Computed values

Calculations on the (100) surface of LaCu2GaGe (space group P4/nmm) (8.4 Å film) with HISS yield a work function Φ of 4.09 eV.
With TM, we obtain for CrMnFeNi5 (space group Immm) (remark: doubtful) a magnetic moment per atom of 0.73 μ_B/atom.
With optB88-vdW, we obtain for a (10$\bar{1}$1)-oriented WTa$_{2}$ surface (space group P$\bar{3}$m1, #164) (9.2 Å thick film) (remark: doubtful: it includes the strain energy of another functional's geometry) a surface energy of 3.39 J/m².
With HSE06, we obtain for Bi$_{2}$Sn$_{6}$Pd (space group P31m, #157) an electronic DOS in a window of about ±0.4 eV centered on the Fermi energy of 0.390 states/eV per atom.